DFT results

NbAg2 in #71 was studied in r²SCAN, where its formation energy per atom equals 0.31 eV per atom.
In2Ga3AlAs6 in #5 (C2-type order, 36% pairs of dissimilar atoms) was studied in r²SCAN, where its formation energy per atom equals -0.44 eV per atom.
MgNi2Ga in Fm-3m was studied in HSE06, where its formation energy per atom equals -0.36 eV per atom.
Within MS0, Ga4N3P in #160 is found to have a formation energy per atom of -0.28 eV per atom.
AuInO2 in #194 was studied in LAK (remark: doubtful: it includes the strain energy of another functional's geometry), where its formation energy per atom equals -1.36 eV per atom.
Ti6Al2PN in C2/m was studied in GGA-PBEsol, where its formation energy per atom equals -0.84 eV per atom.
VMoSiC3 in #156 was studied in mBEEF (remark: doubtful: it includes the strain energy of another functional's geometry), where its formation energy per atom equals 0.20 eV per atom.
CaAg2SnTe4 in I-42m was studied in HSE06, where its formation energy per atom equals -0.57 eV per atom.
Fe2Cr3O8 in #160 was studied in LAK (remark: doubtful: it includes the strain energy of another functional's geometry), where its formation energy per atom equals -2.04 eV per atom.
Within HSE06, stannite Ag2ZnSiSe4 (remark: doubtful: it includes the strain energy of another functional's geometry) is found to have a formation energy per atom of -0.48 eV per atom.
Be4FeGe in #216 was studied in RPA@r²SCAN, where its formation energy per atom equals -0.06 eV per atom.
Within HSE06, Mg5HgSe3Te3 in #156 (remark: doubtful: it includes the strain energy of another functional's geometry) is found to have a formation energy per atom of -1.03 eV per atom.
Ir2AuCu21 in #10 was studied in r²SCAN, where its formation energy per atom equals 0.05 eV per atom.
Within HSE06, Cs4CuHgAs2 in #12 (remark: doubtful: it includes the strain energy of another functional's geometry) is found to have a formation energy per atom of -0.31 eV per atom.
Within MS-B86bl, Zr2NbB4 in #71 (remark: doubtful: it includes the strain energy of another functional's geometry) is found to have a formation energy per atom of -0.79 eV per atom.
Within optB86b-vdW, Zr5Cd2C3 in R-3m (remark: doubtful: it includes the strain energy of another functional's geometry) is found to have a formation energy per atom of -0.71 eV per atom.
Within OFR2, NbSi7C8 in #156 (remark: doubtful: it includes the strain energy of another functional's geometry) is found to have a formation energy per atom of -0.19 eV per atom.
Hf3ZrS5Te3 in P3m1 was studied in LDA (remark: doubtful: it includes the strain energy of another functional's geometry), where its formation energy per atom equals -1.36 eV per atom.
Within LDA, ordered Li3As0.5P0.5 in #187 is found to have a formation energy per atom of -0.76 eV per atom.
Within GGA-PBEsol, Th4N2Bi2SO in #21 is found to have a formation energy per atom of -1.73 eV per atom.
LiBa2RuO6 in #225 was studied in HSE06, where its formation energy per atom equals -1.77 eV per atom.
C28Cl14O6 in P21/c was studied in LDA (remark: doubtful: it includes the strain energy of another functional's geometry), where its formation energy per atom equals -0.23 eV per atom.
Within HSE06, CoNi2Cu3Al6 in Pm is found to have a formation energy per atom of -0.46 eV per atom.
Pd3Ge in P63/mmc was studied in r²SCAN+rVV10, where its formation energy per atom equals -0.33 eV per atom.